Computed values

crystal; method; remark; migration barrier of the Al vacancy [eV]; migration barrier of the Al self-interstitial [eV]
self-diffusion in pure bulk aluminum; r²SCAN; this method missed its lab check; 0.78; 0.14